When AlMe2(OiPr) adsorbed on hydroxylated monoclinic HfO2(-111), with 2.3 terminal OH, 2.3 bridging OH and 2.3 H2O per nm² (adsorbed without dissociation, 0.76/nm²) is calculated with r2SCAN+rVV10 in VASP (remark: not checked against measurements; counts from the monomer, though the vapour can be largely dimers), the adsorption energy (negative if bound) is -2.38 eV.

When HfCl4/fluorinated rutile-TiO2(110) (F_t 5.2 nm⁻², F_br 5.2 nm⁻²) (adsorbed without dissociation, 0.87/nm²) is calculated with ωB97M-V//r2SCAN+rVV10 (remark: not checked against measurements; depends on the slab's thickness; the surface is metastable, as it has a lower form), the adsorption energy (negative if bound) is -0.70 eV.

We ran optB88-vdW//rev-vdW-DF2 on RuOF(ads) on Ru(0001) (remark: the same calculation in rev-vdW-DF2 missed its lab check) and found that its adsorption energy (negative if bound) is -4.90 eV and its formation energy (against Ru(s), HF(g), H2O(g) and H2(g)) is 0.22 eV.

When atomic O adsorbed on α-cristobalite SiO2(101) with 4.9 single silanols per nm² (areal density of adsorbates: 0.61 nm⁻²) is calculated with ωB97M-V//r2SCAN+rVV10 (remark: the same calculation in r2SCAN+rVV10 missed its lab check; at best metastable, as a reacted form is lower in r2SCAN+rVV10; a bond of the surface opens), the adsorption energy (negative if bound) is -1.04 eV and the adsorption energy (against half a free O2 molecule) is 1.64 eV.

We ran rev-vdW-DF2//r2SCAN+rVV10 on GeCl4 adsorbed on β-Si3N4(0001) with 6.0 NH2 and 6.0 NH per nm² (coverage 0.67 per nm², intact) (remark: not checked against measurements; a bond of the surface opens) and found that its adsorption energy (negative if bound) is -0.45 eV.

When AlMeCl2 adsorbed on bare CoSi2(111), ending in a Si-Co-Si trilayer (coverage 0.91 per nm², intact) is calculated with vdW-DF2 (remark: not checked against measurements; counts from the monomer, though the vapour can be largely dimers; at best metastable, as a reacted form is lower in r2SCAN+rVV10), the adsorption energy (negative if bound) is -0.49 eV.

We ran rev-vdW-DF2 on MoH2Cp2 adsorbed on Si-terminated hexagonal MoSi2(10-11) (remark: this method missed its lab check) and found that its adsorption energy (negative if bound) is -1.24 eV and its formation energy (against Mo(s), CH4(g) and H2(g)) is 10.55 eV.

We ran rev-vdW-DF2//r2SCAN+rVV10 on adsorbed Cl2 on β-Ga2O3(010) after fluorination to 2.9 terminal plus 8.7 bridging F per nm² (adsorbed without dissociation, 0.73/nm²) (remark: not checked against measurements; the surface is metastable, as it has a lower form) and found that its adsorption energy (negative if bound) is -0.53 eV.

When Al(CH3)3 on the Al-precovered (16.4 atoms nm⁻²), Al/Sc-terminated Al3Sc(111) surface (in-plane cell area 1.16 nm²) is calculated with rev-vdW-DF2 (remark: this method missed its lab check on clean surfaces; the surface itself rearranges; an adsorbed state may be short-lived), the adsorption energy (negative if bound) is -1.15 eV and the change in adsorption energy from the clean surface (positive if weaker) is -0.07 eV.

We ran r2SCAN+rVV10 on AlMe2(OiPr) adsorbed on bare Ti(0001) (adsorbed without dissociation, 0.84/nm²) (remark: this method missed its lab check; the slab's magnetism is unchecked; the slab's magnetism is probably much exaggerated; counts from the monomer, though the vapour can be largely dimers; at best metastable, as a reacted form is lower in r2SCAN+rVV10) and found that its adsorption energy (negative if bound) is -2.77 eV.

When cyclo-C(CH2CH3)CH2CH2CH2CH2CH adsorbed on Mo(111) is calculated with r2SCAN+rVV10//rev-vdW-DF2 (remark: the same calculation in rev-vdW-DF2 missed its lab check), the adsorption energy (negative if bound) is -1.79 eV and the formation energy (against CH4(g) and H2(g)) is 5.39 eV.

When H2O on Cl-precovered Rh(111) (6.0 Cl/nm²) (in-plane cell area 1.01 nm²) is calculated with optB88-vdW//rev-vdW-DF2 (remark: the same calculation in rev-vdW-DF2 missed its lab check on clean surfaces), the adsorption energy (negative if bound) is -0.72 eV and the change in adsorption energy from the clean surface (positive if weaker) is -0.20 eV.

When Hf(NEtMe)4 adsorbed on fluorinated wurtzite ZnO(10-10), with 11.9 F per nm² (coverage 0.50 per nm², intact) is calculated with rev-vdW-DF2//r2SCAN+rVV10 (remark: not checked against measurements; the surface is metastable, as it has a lower form; a bond of the surface opens), the adsorption energy (negative if bound) is -2.45 eV.

When atomic H adsorbed on chlorinated α-Al2O3(0001), with 5.1 terminal Cl and 5.1 bridging OH per nm² (coverage 0.73 per nm²) is calculated with RPBE-D3//r2SCAN+rVV10 (remark: not checked against measurements), the adsorption energy (negative if bound) is -0.14 eV and the adsorption energy (against half a free H2 molecule) is 2.15 eV.

When CF2 at the mono-H-terminated Si(110) surface, one H per topmost Si (adsorbed without dissociation, 0.80/nm²) is calculated with ωB97M-V//r2SCAN+rVV10 (remark: not checked against measurements; at best metastable, as a reacted form is lower in r2SCAN+rVV10; a bond of the surface opens), the adsorption energy (negative if bound) is 0.10 eV.

We ran r2SCAN+rVV10//rev-vdW-DF2 on NiCl2 on δ-Ni2Si(100), Ni-terminated, in the b < a < c axis setting (remark: the same calculation in rev-vdW-DF2 missed its lab check) and found that its adsorption energy (negative if bound) is -3.69 eV and its formation energy (against Ni(s), HCl(g) and H2(g)) is -2.62 eV.

When N2 on F-precovered Ir(111) (13.6 F/nm²) (in-plane cell area 1.03 nm²) is calculated with optB88-vdW//rev-vdW-DF2 (remark: the same calculation in rev-vdW-DF2 missed its lab check on clean surfaces), the adsorption energy (negative if bound) is -1.04 eV and the change in adsorption energy from the clean surface (positive if weaker) is -0.44 eV.

When EtSH adsorbed on TiN(111), with a full layer of O in the places of the next N (adsorbed without dissociation, 1.08/nm²) is calculated with r2SCAN+rVV10 (remark: not checked against measurements; an idealized termination), the adsorption energy (negative if bound) is -0.46 eV.

We ran r2SCAN+rVV10 on atomic O adsorbed on GaN(10-10), with one F on each top Ga and one H on each top N (areal density of adsorbates: 1.01 nm⁻²) (remark: not checked against measurements; a bond of the surface opens) and found that its adsorption energy (negative if bound) is -2.20 eV and its adsorption energy (against half a free O2 molecule) is 0.63 eV.

We ran optB88-vdW//rev-vdW-DF2 on surface-bound MoOCl4 on silicon-terminated Mo5Si3(110) (remark: the same calculation in rev-vdW-DF2 missed its lab check) and found that its adsorption energy (negative if bound) is -3.39 eV and its formation energy (against Mo(s), HCl(g), H2O(g) and H2(g)) is -4.54 eV.

We ran ωB97M-V//r2SCAN+rVV10 on adsorbed N2O on a bare monoclinic ZrO2 (-111) surface (adsorbed without dissociation, 0.75/nm²) and found that its adsorption energy (negative if bound) is -0.61 eV.

When 1,2,4-triazole adsorbed on bare W(110) (adsorbed without dissociation, 0.88/nm²) is calculated with vdW-DF2 (remark: the same calculation in r2SCAN+rVV10 missed its lab check), the adsorption energy (negative if bound) is -1.05 eV.

We ran r2SCAN+rVV10 on ZnEt2 adsorbed on bare AlN(10-10) (adsorbed without dissociation, 0.59/nm²) (remark: not checked against measurements; at best metastable, as a reacted form is lower in r2SCAN+rVV10) and found that its adsorption energy (negative if bound) is -2.35 eV.

We ran ωB97M-V//r2SCAN+rVV10 on H2O2/monolayer MoS2, freestanding (adsorbed without dissociation, 0.72/nm²) (remark: not checked against measurements) and found that its adsorption energy (negative if bound) is -0.22 eV.

When CH4 at the clean hexagonal La2O3(0001) surface (adsorbed without dissociation, 0.83/nm²) is calculated with ωB97M-V//r2SCAN+rVV10, the adsorption energy (negative if bound) is -0.22 eV.

We ran optB88-vdW on InMe3 adsorbed on bare C54-TiSi2(001) (adsorbed without dissociation, 0.64/nm²) (remark: not checked against measurements; the thin slab distorts; the surface is metastable, as it has a lower form; at best metastable, as a reacted form is lower in r2SCAN+rVV10) and found that its adsorption energy (negative if bound) is -1.64 eV.

When SiH4 on Ge(100)(2×1) with a single OH and a single H on each dimer, the OH groups aligned on one side of the row (adsorbed without dissociation, 0.78/nm²) is calculated with RPBE-D3//r2SCAN+rVV10 (remark: not checked against measurements), the adsorption energy (negative if bound) is -0.26 eV.

When W(NtBu)2(NMe2)2 adsorbed on a free sheet of graphene (adsorbed without dissociation, 0.77/nm²) is calculated with r2SCAN+rVV10 (remark: not checked against measurements), the adsorption energy (negative if bound) is -0.81 eV.

We ran ωB97M-V//r2SCAN+rVV10 on the HfCl4/Si0.5Ge0.5(100) adsorption system, clean p(2×2) substrate with buckled dimers (adsorbed without dissociation, 0.82/nm²) (remark: the same calculation in r2SCAN+rVV10 missed its lab check; one random arrangement of the alloy) and found that its adsorption energy (negative if bound) is -1.69 eV.

When Ti(N(CH3)2)2Cl2 adsorbed on Al-terminated Al3Ti(110) is calculated with r2SCAN+rVV10//rev-vdW-DF2 (remark: the same calculation in rev-vdW-DF2 missed its lab check), the adsorption energy (negative if bound) is -2.30 eV and the formation energy (against Ti(s), CH4(g), NH3(g), HCl(g) and H2(g)) is -1.99 eV.

We ran rev-vdW-DF2 on CH3CH(CH3)NCCHNC(CH3)CH3 on the Co/Si-terminated (100) surface of CoSi (remark: this method missed its lab check) and found that its adsorption energy (negative if bound) is -3.63 eV and its formation energy (against CH4(g), NH3(g) and H2(g)) is 6.21 eV.

We ran r2SCAN+rVV10//rev-vdW-DF2 on cyclo[C(CH2CH3)CH2CH2CH2CH] adsorbed on Ni/Si-terminated NiSi(111) (remark: the same calculation in rev-vdW-DF2 missed its lab check) and found that its adsorption energy (negative if bound) is -1.84 eV and its formation energy (against CH4(g) and H2(g)) is 4.81 eV.